Calculated properties

Calculations on the O–vacancy complex (O_P–V_In) in zincblende indium phosphide (lowest formation energy configuration for each q) with HSE06 hybrid DFT yield a ΔE^f (q = -2, EF = Ev, hydrostatic, ΔV/V0 = -1.5%) of -227 meV, a ΔE^f (q = -2, EF = Ev, hydrostatic, ΔV/V0 = +1.5%) of 198 meV, a ΔEf at -2% biaxial strain in the (001) plane, lowest-energy defect orientation, q = -2, EF = E_VBM of -464 meV, a ΔEf at +2% biaxial strain in the (001) plane, lowest-energy defect orientation, q = -2, EF = E_VBM of -38 meV, a change in defect formation energy at -1% strain under uniaxial stress along [110] for charge state -2, most favorable orientation, Fermi level at the VBM of -197 meV and a change in defect formation energy at +1% strain under uniaxial stress along [110] for charge state -2, most favorable orientation, Fermi level at the VBM of -29 meV.